Simulation summary

a free-standing (112) film of 8 cation layers cut from tetragonal (P42/nmc) Hf0.5Zr0.5O2, indexed on a 3.6 × 3.6 × 5.2 Å cell, Hf and Zr in alternate planes, with 2 H2O taken up on each face per 37 Å² cell | LDA on r²SCAN+rVV10 geometries (remark: not checked against measurements; it may have no barrier to the lower form; only metastable) | relative energy ΔE taking the bulk m-phase (P21/c) and isolated H2O at 0 K as zero 118.0 meV per cation